DFT results

We ran rev-vdW-DF2 on *HCHO → *HCO + *H on CO*-precovered Rh(111), 9.9 CO* nm⁻² (1.01 nm² cell) (remark: the barrier may be too high, as the path starts above the reactants' lowest state) and found that its C-H separation at the saddle point for the dissociating bond is 1.51 angstrom, its ν_imag of the transition state (magnitude, slab frozen) is 536 cm^-1, its transition-state net Bader charge of the adsorbate is -0.21 e and its ZPE(TS) − ZPE(reactant state) is -0.13 eV. We ran rev-vdW-DF2 on CH3N(CH2)CH3* → CH3N(CH)CH3* + H* on D0₂₃-ZrAl3(110), Al-terminated and found that its C-H separation at the saddle point for the dissociating bond is 1.72 angstrom, its ν_imag of the transition state (magnitude, slab frozen) is 1016 cm^-1, its transition-state net Bader charge of the adsorbate is -1.59 e and its ZPE(TS) − ZPE(reactant state) is -0.20 eV. When the reaction Ru(Me-amd)2(CO)2* → Ru(CH3NC(CH3)NCH2)(Me-amd)(CO)2* + H* on Ru(10-15) precovered with 5.9 CO per nm² (1.69 nm² cell, Me-amd: N,N'-dimethylacetamidinate) is calculated with rev-vdW-DF2, the C-H separation at the saddle point for the dissociating bond is 1.59 angstrom, the ν_imag of the transition state (magnitude, slab frozen) is 940 cm^-1, the transition-state net Bader charge of the adsorbate is -0.75 e and the ZPE(TS) − ZPE(reactant state) is -0.16 eV. When the reaction Ir(CH2CHCHCH2)(Cp)* → Ir(CH2CHCCH2)(Cp)* + H* on Ir(111) precovered with 5.6 CO per nm² (1.61 nm² cell) is calculated with rev-vdW-DF2 (remark: the barrier may be too low, as DFT didn't follow the whole path; the saddle is mainly another motion than the bond's breaking), the C-H separation at the saddle point for the dissociating bond is 1.23 angstrom, the ν_imag of the transition state (magnitude, slab frozen) is 190 cm^-1, the transition-state net Bader charge of the adsorbate is 0.39 e and the ZPE(TS) − ZPE(reactant state) is -0.12 eV. We ran rev-vdW-DF2 on (CH3)2NNH2(a) → CH3N(CH2)NH2(a) + H(a) on the Mo(110) surface with a preadsorbed iodine density of 5.3 atoms/nm² (1.12 nm² cell) (remark: the barrier may be too high, as the path starts above the reactants' lowest state) and found that its C-H separation at the saddle point for the dissociating bond is 1.46 angstrom, its ν_imag of the transition state (magnitude, slab frozen) is 983 cm^-1, its transition-state net Bader charge of the adsorbate is -0.31 e and its ZPE(TS) − ZPE(reactant state) is -0.14 eV.